First-principles data

Formula & Space group & Case & Theory & Remark & Result \\
\hline
a-Ga-Zn-O (cation ratio Ga:Zn = 2:1) & - & Ga atom (bonded to 4 O; 3.96 Å from the defect) at an O vacancy (charge 0; the missing O was bonded to 3 Ga; nearest metals Ga at 1.4 Å, Ga at 1.9 Å, Ga at 2.7 Å, Zn at 3.2 Å and Ga at 3.5 Å) & DFT (r2SCAN) & not checked against measurements; a learned potential made the glass; with the core hole its sign may differ & initial-state chemical shift of the Ga 1s binding energy from its mean in the defect-free film -0.36 eV; initial-state ΔBE(Ga 1s) vs. the same atom without the defect -0.50 eV \\
ordered Ga₀.₈₇₅Al₀.₁₂₅As & F4̄3m, #216 & Cl-for-As substitution, ordered alloy, 16e Wyckoff site, 4-fold Ga coordination, average bond length 2.46 Å, chemical potentials of the pure elements & hybrid DFT (HSE06) & not checked against measurements & defect formation energy with E_F halfway between the VBM and CBM 0.91 eV; favored charge state for the Fermi level at the gap center 2 e; charge-state +2 formation energy (E_F at the VB maximum) -0.57 eV; charge-state 0 formation energy (E_F at the VB maximum) 1.72 eV \\
bare monoclinic WO3(001) & - & reaction AlMe3 → AlMe2* + Me* (dissociative adsorption), 1.08 nm² cell & transition-state theory on HSE06-D3(BJ)//r2SCAN+rVV10 & r2SCAN+rVV10 missed its lab check on barriers; charge probably enters the slab's conduction band, so it's sensitive to the k-mesh and method & base-10 logarithm of the rate constant (s⁻¹) at 100 °C, with the adsorbed state as the initial state 0.6; base-10 logarithm of the rate constant (s⁻¹) at 200 °C, with the adsorbed state as the initial state 2.9; base-10 logarithm of the rate constant (s⁻¹) at 300 °C, with the adsorbed state as the initial state 4.3; base-10 logarithm of the rate constant (s⁻¹) at 400 °C, with the adsorbed state as the initial state 5.3 \\
amorphous Ga-Zn oxide (Ga:Zn = 1:5) & - & O atom (bonded to 4 Zn; 3.15 Å from the defect) at interstitial H (charge +1; as a hydroxyl; nearest metals Zn at 2.6 Å, Zn at 2.6 Å, Zn at 2.7 Å, Zn at 3.1 Å and Ga at 3.4 Å) & DFT (r2SCAN) & not checked against measurements; a learned potential made the glass; includes a lasting rearrangement of the glass; without the cell's charged background, about 0.2 eV higher per unit of positive charge; with the core hole its sign may differ & initial-state chemical shift of the O 1s binding energy from its mean in the defect-free film -0.03 eV; initial-state ΔBE(O 1s) vs. the same atom without the defect 0.10 eV \\